{"formula": "NbZn6Sn", "sg": "P4/mmm", "case": "on the lattice of NbPd6Sn", "xc": "r²SCAN+SOC", "density of states within about 0.2 eV of the Fermi level [states/eV per atom]": 0.344}
{"formula": "TiSe", "sg": "P-6m2", "xc": "rVV10", "density of states within about 0.2 eV of the Fermi level [states/eV per atom]": 0.245, "mean Fermi velocity [10⁵ m/s]": 2.015}
{"formula": "BaIrRhO6", "sg": "P312", "case": "+1% strain along [0001], no Poisson relaxation", "xc": "rev-vdW-DF2", "density of states within about 0.2 eV of the Fermi level [states/eV per atom]": 0.665}
{"formula": "SrCu2GaSn", "sg": "Imm2", "xc": "optB88-vdW", "density of states within about 0.2 eV of the Fermi level [states/eV per atom]": 0.510}
{"formula": "HfNb2Pt", "sg": "P42/mmc", "case": "same cell size and shape as TiNb2Pt", "xc": "MS1", "density of states within about 0.2 eV of the Fermi level [states/eV per atom]": 0.621}
{"formula": "Y2RuNi", "sg": "P4/mmm", "xc": "hybrid DFT (HSE06)", "density of states within about 0.2 eV of the Fermi level [states/eV per atom]": 0.322, "shear modulus (Hill average) [GPa]": 50.47, "Young's modulus (Hill average) [GPa]": 129.9, "elastic constant C11 [GPa]": 203.9, "elastic constant C12 [GPa]": 49.35, "elastic constant C13 [GPa]": 57.24}
{"formula": "YOs2P2", "sg": "I4/mmm", "xc": "DFT (LDA)", "density of states within about 0.2 eV of the Fermi level [states/eV per atom]": 0.330}
{"formula": "Zr3HfCN3", "sg": "P4mm", "xc": "HISS", "density of states within about 0.2 eV of the Fermi level [states/eV per atom]": 0.235}
{"formula": "lanthanum monogermanide", "sg": "Pnma", "xc": "DFT (LDA)", "density of states within about 0.2 eV of the Fermi level [states/eV per atom]": 0.886}
{"formula": "Y2Mn2CoCuGe4", "sg": "C222", "xc": "DFT (r2SCAN)", "density of states within about 0.2 eV of the Fermi level [states/eV per atom]": 0.380, "largest spin moment on one atom [μB]": 3.567}
{"formula": "cubic niobium-tin", "xc": "DFT (r2SCAN)", "density of states within about 0.2 eV of the Fermi level [states/eV per atom]": 1.428}
{"formula": "Sn3Si7", "sg": "I-4m2", "case": "ε_biax = -1% in the (001) plane", "xc": "r²SCAN+rVV10", "density of states within about 0.2 eV of the Fermi level [states/eV per atom]": 0.118, "energy relative to the unstrained cell [meV/atom]": 2.110, "mean in-plane stress, positive in tension [GPa]": -1.390}